First-principles data

According to DFT (r2SCAN), an O atom (bonded to 2 In and 1 Zn; 3.51 Å from the defect) at an O vacancy (charge 0; the missing O was bonded to 3 In and 1 Zn; nearest metals Zn at 1.8 Å, In at 2.1 Å, In at 2.6 Å, In at 2.7 Å and Ga at 3.1 Å) in amorphous multicomponent oxide with In, Ga and Zn cations in a mole ratio of 4:2:3 (remark: such values missed their lab check; a learned potential made the glass) has a ¹⁷O quadrupolar coupling constant C_Q of 2.20 MHz and an EFG tensor asymmetry of 0.72. According to LAK on r²SCAN geometries, an O atom (bonded to 1 In, 1 Ga and 1 Zn; 2.74 Å from the defect) at an O vacancy (charge +2; the missing O was bonded to 1 In and 2 Ga; nearest metals In at 2.1 Å, Ga at 2.6 Å, Ga at 2.7 Å, Ga at 2.8 Å and Zn at 3.0 Å) in amorphous InGaZnO₄ (remark: such values missed their lab check; a learned potential made the glass; includes a lasting rearrangement of the glass) has a ¹⁷O quadrupolar coupling constant C_Q of 5.60 MHz. At the LAK on r²SCAN geometries level, an O atom (bonded to 3 In and 1 Zn; 3.48 Å from the defect) at interstitial H (charge +1; as a hydroxyl; nearest metals Zn at 2.2 Å, Zn at 2.4 Å, Zn at 2.5 Å, In at 2.6 Å and In at 2.7 Å) in amorphous indium zinc oxide with an atomic In:Zn ratio of 1:1 (remark: such values missed their lab check; a learned potential made the glass; includes a lasting rearrangement of the glass) shows a ¹⁷O quadrupolar coupling constant C_Q of -2.24 MHz. At the r²SCAN with semicore states level, an O atom (bonded to 4 Ga at 1.91 to 2.16 Å) in amorphous gallium zinc oxide with an atomic Ga:Zn ratio of 5:1 (defect-free, quenched sample 1) (remark: such values missed their lab check; a learned potential made the glass) shows a ¹⁷O quadrupolar coupling constant C_Q of -2.70 MHz.